First-principles data

We ran MACE-MPA-0 (machine-learned potential) on Ru3MoNbV (P4mm, tetragonal) (remark: without LO-TO splitting) and found that its highest-frequency Γ mode without LO–TO splitting is 261 1/cm.

When TiNb6 (I4/mmm) is calculated with SevenNet-l3i5 (machine-learned potential) (remark: without LO-TO splitting), the highest-frequency Γ mode without LO–TO splitting is 191 1/cm.

We ran MACE-MPA-0 (machine-learned potential) on ordered Hg0.25Mg0.75S0.875Se0.125 (P3m1, trigonal) (remark: without LO-TO splitting) and found that its highest-frequency Γ mode without LO–TO splitting is 362 1/cm.

When carbon ditelluride (CTe2) (P42/mnm, tetragonal) is calculated with HSE06+D3 (remark: without LO-TO splitting), the highest-frequency Γ mode without LO–TO splitting is 1138 1/cm.

When NiCo4RhCu2 (P4/mmm, tetragonal) is calculated with r²SCAN (remark: without LO-TO splitting), the highest-frequency Γ mode without LO–TO splitting is 285 1/cm.

We ran r²SCAN on a sheet of zirconium disulfide (ZrS2) (in the SnS2 lattice) (remark: without LO-TO splitting) and found that its highest-frequency Γ mode without LO–TO splitting is 355 1/cm.

When Sc5Co4Pb (P4/mmm) is calculated with LDA (remark: without LO-TO splitting), the highest-frequency Γ mode without LO–TO splitting is 315 1/cm.

When Rh7V (P-6m2, hexagonal) is calculated with PBEsol (remark: without LO-TO splitting), the highest-frequency Γ mode without LO–TO splitting is 264 1/cm.

We ran PBEsol on ScAuPd (P4/mmm) (remark: without LO-TO splitting) and found that its highest-frequency Γ mode without LO–TO splitting is 235 1/cm.

When Sn3Ir2La9 (P-3m1, trigonal) is calculated with PET-OMat-S (machine-learned potential) (remark: without LO-TO splitting), the highest-frequency Γ mode without LO–TO splitting is 185 1/cm.

When MgGeTeO6 (P312, trigonal) is calculated with PBEsol (remark: without LO-TO splitting), the highest-frequency Γ mode without LO–TO splitting is 689 1/cm.

When Al5Ni2Ta (I4/mmm, tetragonal) is calculated with HSE06 (remark: without LO-TO splitting), the highest-frequency Γ mode without LO–TO splitting is 369 1/cm.

When C12H4N4S3 (Pna21, orthorhombic) (at a pressure of 4.5 GPa) is calculated with rVV10 (remark: without LO-TO splitting), the highest-frequency Γ mode without LO–TO splitting is 3169 1/cm.

We ran PET-OMat-S (machine-learned potential) on Nb2MoCr2N5 (P1, triclinic) (remark: without LO-TO splitting) and found that its highest-frequency Γ mode without LO–TO splitting is 628 1/cm.

When alpha-magnesium pyrovanadate (uniaxial [010] strain of -1%) is calculated with r²SCAN (remark: without LO-TO splitting), the highest-frequency Γ mode without LO–TO splitting is 1003 1/cm.

We ran HSE06 on ZnIrLaCa (Amm2, orthorhombic) (remark: without LO-TO splitting) and found that its highest-frequency Γ mode without LO–TO splitting is 196 1/cm.